Calculated properties

[DFT-HSE06] CuIrCa4 (space group C2/c, no. 15), neutral calcium-on-copper antisite defect, 24 atoms per supercell, pure elements as reference (remark: doubtful: it includes the strain energy of another functional's geometry): formation enthalpy = 2.0 eV
[rVV10] MoNbZr2S8 (space group Imm2, no. 44), neutral sulfur monovacancy (site 4 of 4), 24 atoms per supercell, pure elements as reference: formation enthalpy = 2.9 eV
[r2SCAN+rVV10] Ge8S3Se5 (space group P1, no. 1), neutral interstitial germanium, 32 atoms per supercell, pure elements as reference: formation enthalpy = 2.2 eV
[rev-vdW-DF2] CdAl4P4Se (space group R3m), neutral Al vacancy (site 4 of 4), 40-atom cell, from the pure elements (remark: doubtful: it includes the strain energy of another functional's geometry): formation enthalpy = 5.0 eV